Calculated properties

Task: estimate the r2SCAN result for an Ag6Si2O7(110) slab (P2/c).
Answer: surface energy 0.56 J m⁻²

Task: estimate the r2SCAN+D4 result for LaAsTe (Pnma).
Answer: shear modulus G 38 GPa and Young's modulus E 95 GPa